clean TiN(100) surface, surface Ti atom (bonded to 5 N, and to Cl of the adsorbate; 0.1 Å below the adsorbate-free surface's top heavy atom; one of 3 alike) beside reacted SiMeCl3 (split into CH3Cl2Si (on Ti) and Cl (on Ti)), coverage = 0.86/nm2 by r2SCAN ΔSCF on r2SCAN+rVV10 geometries (remark: its lab check passed, but had no case like this; its calibration, in a metal, may not carry over; other products may be lower) -> core-level Ti 2p3/2 binding energy (from the Fermi level, calibrated to one measured line) 454.97 eV